Computed values

r2SCAN meta-GGA predicts that MgZn2TeO6 (C2/c) (at 600 K) has a phonon frequency below which 50% of the heat is carried of 58 cm^-1 and a phonon frequency below which 90% of the heat is carried of 127 cm^-1.

r2SCAN meta-GGA predicts that Ba3MgTaNbO9 (P3m1, No. 156) (temperature: 600 K) has a lattice contribution to the thermal conductivity of 2.8 W/m-K, a κ_L (isotopically pure) of 2.8 W/m-K, a lattice thermal conductivity at a crystallite size of 100 nm of 2.4 W/m-K, a lattice heat diffusivity of 0.98 mm²/s, a heat capacity at constant volume (C_v) of 2.84 MJ/(m³ K) and a heat-capacity-weighted anharmonic phonon linewidth as a percentage of frequency of 4.3.

HSE06 with spin–orbit coupling predicts that BiPdSbO6 (P312, No. 149) has an undoped electrical conductivity over relaxation time along the a axis at 900 K of 0.00018 ×10¹⁸ per Ω m s and an undoped electrical conductivity over relaxation time along the c axis at 900 K of 0.00022 ×10¹⁸ per Ω m s.

r2SCAN with spin–orbit coupling gives CB electrons in HgAsP (P3m1, No. 156) (remark: The undoped crystal's own electrons and holes change the coefficient by 10 μV/K or more up to 10¹⁸ per cm³ at 600 K and up to 10¹⁹ at 900 K, and the second set's often at heavier doping and lower temperature too. Those values hang on the gap, and on giving electrons and holes the same relaxation time. r2SCAN usually makes a gap too narrow. HSE06 gives these bands a gap of 0.61 eV) a thermoelectric power (TEP) at 900 K with doping of 1e+18 per cubic centimetre of -152 μV/K, a thermoelectric power (TEP) at 900 K with doping of 1e+19 per cubic centimetre of -276 μV/K, a thermoelectric power (TEP) at 900 K with doping of 1e+20 per cubic centimetre of -232 μV/K and a thermoelectric power (TEP) at 900 K with doping of 1e+21 per cubic centimetre of -100 μV/K.

r2SCAN+U gives Ni2O(SO4) (C2/m, No. 12) a root-mean-square displacement of nickel atoms along a at 298 K of 0.089 Å, a u_rms(Ni) along b at 298 K of 0.085 Å, a u_rms,∥c(Ni, 298 K) of 0.097 Å, a root-mean-square displacement of sulfur atoms along a at 298 K of 0.085 Å, a u_rms(S) along b at 298 K of 0.077 Å and a u_rms,∥c(S, 298 K) of 0.084 Å.

r2SCAN meta-GGA gives BiB2O4(OH) (P31, No. 144) (remark: signs depend on the cell's orientation) a piezoelectric coefficient d11 of -2.2 pC/N, a piezoelectric coefficient d14 of 10.8 pC/N, a piezoelectric coefficient d15 of -21.2 pC/N, a piezoelectric coefficient d22 of -1.4 pC/N, a piezoelectric coefficient d31 of -1.4 pC/N and a piezoelectric coefficient d33 of -17.0 pC/N.

r2SCAN meta-GGA predicts that CuTa2O6 (copper(II) tantalate) (P-1, No. 2) has a specific heat c_v at 298 K of 0.321 J g⁻¹ K⁻¹.

r2SCAN+rVV10 predicts that MgSn3Se4 (R-3m, No. 166) has a mean on-site force constant Φ_ii of Mg of 45 N/m, a mean on-site force constant Φ_ii of Sn of 48 N/m and a mean on-site force constant Φ_ii of Se of 56 N/m.

r2SCAN with spin–orbit coupling gives Cu2HgSnSe4 (Pmn21, No. 31) (remark: The undoped crystal's own electrons and holes change the coefficient by 10 μV/K or more up to 10¹⁹ per cm³ at 300 K, up to 10²⁰ at 600 K and up to 10²⁰ at 900 K, and the second set's often at heavier doping and lower temperature too. Those values, of which some even have their sign reversed, hang on the gap, and on giving electrons and holes the same relaxation time. r2SCAN can close a real gap) an intrinsic a-axis thermopower at room temperature of -61 μV/K, an intrinsic a-axis thermopower at 600 K of -49 μV/K, an intrinsic a-axis thermopower at 900 K of -54 μV/K, a b-axis Seebeck coefficient α_b (undoped, T = 300 K) of -75 μV/K, a b-axis Seebeck coefficient α_b (undoped, T = 600 K) of -71 μV/K and a b-axis Seebeck coefficient α_b (undoped, T = 900 K) of -81 μV/K.

r2SCAN meta-GGA gives Rb2Pb(SeO4)2 (R-3m, No. 166) an E above hull of 0.0 meV/atom, a crystal binding energy relative to isolated atoms of 3.80 eV per atom, a mass density of 5.20 g/cc and a formation energy per atom including spin-orbit coupling of -1.301 eV per atom.

r2SCAN meta-GGA predicts that Sr5Ta4O15 (P-3c1, No. 165) (temperature: 600 K) has a lattice thermal conductivity (κ_l) along [100] of 2.0 W/m-K, a phonon thermal conductivity along b of 2.0 W/m-K and a phonon thermal conductivity parallel to c of 1.7 W/m-K.

r2SCAN and HSE06 gives BaFe2OS2 (Pmmn, No. 59) a vibrational frequency with the highest IR intensity of 590 cm^-1, an intensity of the strongest IR band of 1400 km/mol, a total intensity of the IR-active modes of 3292 km/mol and a highest LO frequency of the IR-active modes of 690 cm^-1.

r2SCAN meta-GGA gives Ba2SrSc2O6 (I4/mmm) (at 300 K) a phonon frequency at 50% of cumulative κ_lat (grain size 100 nm) of 99 cm^-1 and a phonon frequency at 90% of cumulative κ_lat (grain size 100 nm) of 358 cm^-1.

r2SCAN meta-GGA predicts that Na2UTe2O10 (C2/m, No. 12) (temperature: 300 K) has a lattice thermal conductivity along the a axis within a single 100 nm grain of 0.73 W/m-K, a lattice thermal conductivity κ_L of an individual 100 nm crystallite along the b axis of 3.7 W/m-K and a lattice thermal conductivity κ_L of an individual 100 nm crystallite along the c axis of 1.7 W/m-K.

r2SCAN meta-GGA predicts that ZnGa2GeN4 (I-42m, No. 121) has a Kurtz–Perry effective second-harmonic generation coefficient d_KP of 4.36 pm/V, a maximum SHG coefficient d for parallel pump and harmonic polarizations of 5.96 pm/V and a Miller's rule coefficient Δ of 0.046 pm/V.

r2SCAN meta-GGA gives BaCO3 (barium carbonate) (Pmmn, No. 59) (temperature: 300 K) a phonon frequency at 50% of cumulative κ_lat (grain size 100 nm) of 65 cm^-1 and a phonon frequency at 90% of cumulative κ_lat (grain size 100 nm) of 202 cm^-1.